Ni3Ge with 6% Pt for Ge
functional: PBE
antiphase boundary energy on the glide plane: 358 mJ/m²
antiphase boundary energy on the cross-slip plane: 144 mJ/m²
change of the lattice constant by the solute: 0.624 %

Ni3Ge containing 5% silicon in place of germanium
functional: PBE
antiphase boundary energy on the glide plane: 510 mJ/m²
antiphase boundary energy on the cross-slip plane: 543 mJ/m²
change of the lattice constant by the solute: -0.386 %